Computed values

compound & system & functional & Bader charge of the Ni atom [e] & Σq_Bader over the ligands [e] & displacement of the Ni atom away from the surface [Å] & shortest Ni-surface bond distance, d$_{min}$ [Å] & no. of Ni-surface bonds left \\
\hline
Ni(111) with an adatom & added Ni atom (originally bonded to 3 Ni) carrying 1 HCOO, 1.30 nm^2 surface supercell & r²SCAN+rVV10 & 0.41 & -0.67 & 0.00 & 2.28 & 3 \\